DFT (r2SCAN) gives GaZnCe (P6$_3$/mmc) an average Bader volume of Ce of 22.5 Å3, an average Bader volume of Zn of 19.7 Å3 and an average Bader volume of Ga of 24.2 Å3.